Computed values

Crystal; Space group; System; Method; Result
Cd₂ZnS₂Se; Imm2; biaxially strained by -0.8% in the (010) plane; PBEsol; theoretical energy gap 0.88 eV
Ga₂AlAs₃; I4̄m2; -; WC; bulk modulus 70 GPa
Sn₂GeSiO₈; Cmm2; -; PBEsol; harmonic average of the effective mass of holes over crystal directions 1.472 m₀
WZr3Si2Ge2; Pm; -; SevenNet-0 (machine-learned potential); frequency of the lowest Γ-point optical mode (negative values denote imaginary frequencies) 67.82 cm⁻¹
PtCo₃Ge₂Si₂; Pm; -2% [001] uniaxial strain; r2SCAN; "d_max from Co to its first coordination shell 2.877 Å; mean ε_trans 0.697 %"
Ga3AlSb2As2; Pmm2; +3% biaxial strain in the (100) plane; PBEsol; mean atomic volume 26.9 A^3/atom
LaFeSi; P4/nmm; +1% [110] uniaxial strain, lateral dimensions fixed; PBEsol; frequency of the lowest Γ-point optical mode (negative values denote imaginary frequencies) 95.49 cm⁻¹
Ba₄OBr₆; P6₃mc; -; B3LYP; theoretical energy gap 5.83 eV